Calculated properties

At the r2SCAN+rVV10 level, Ba2HOAt [C2/m] shows a calculated E$_{g}$^dir of 3.61 eV, a bandgap calculated with spin–orbit coupling (SOC) of 3.04 eV and a calculated minimum vertical band gap in the presence of SOC of 3.18 eV.
At the HSE06 level, K$_{2}$TiHF$_{7}$ [P2$_{1}$/m] shows a calculated E$_{g}$^dir of 7.22 eV and a bandgap calculated with spin–orbit coupling (SOC) of 7.21 eV.
At the HSE06 level, AgCrSnCl$_{6}$ [P312] shows a calculated E$_{g}$^dir of 2.35 eV and a bandgap calculated with spin–orbit coupling (SOC) of 2.04 eV.
According to HSE06, Hf$_{2}$RhIrBi$_{2}$ [Pm] has a calculated E$_{g}$^dir of 0.40 eV, a bandgap calculated with spin–orbit coupling (SOC) of 0.35 eV and a calculated minimum vertical band gap in the presence of SOC of 0.35 eV.
At the HSE06 level, RbTl$_{3}$U$_{2}$S$_{6}$ [C2/m] shows a calculated E$_{g}$^dir of 1.93 eV.
According to HSE06, GaVF$_{4}$ [C2/c] has a calculated E$_{g}$^dir of 2.56 eV.
At the r2SCAN+rVV10 level, Ce$_{2}$GeCl$_{2}$ [P$\bar{3}$m1] shows a calculated E$_{g}$^dir of 0.18 eV.
According to r2SCAN+rVV10, KNa$_{2}$Sn$_{2}$Cl$_{7}$ [Imm2] has a calculated E$_{g}$^dir of 2.11 eV and a bandgap calculated with spin–orbit coupling (SOC) of 1.96 eV.
According to HSE06, BaHCl$_{3}$ [P2$_{1}$/c] has a calculated E$_{g}$^dir of 6.84 eV and a bandgap calculated with spin–orbit coupling (SOC) of 6.84 eV.
At the HSE06 level, NiFeCr$_{4}$S$_{8}$ [F$\bar{4}$3m] shows a calculated E$_{g}$^dir of 0.88 eV.
At the HSE06 level, antiferroelectric Pb$_{2}$MgWO$_{6}$ shows a calculated E$_{g}$^dir of 3.46 eV, a bandgap calculated with spin–orbit coupling (SOC) of 3.40 eV and a calculated minimum vertical band gap in the presence of SOC of 3.40 eV.
At the r2SCAN+rVV10 level, Ba$_{2}$(ClO$_{2}$)$_{4}$·7H$_{2}$O [C2/c] shows a calculated E$_{g}$^dir of 3.08 eV.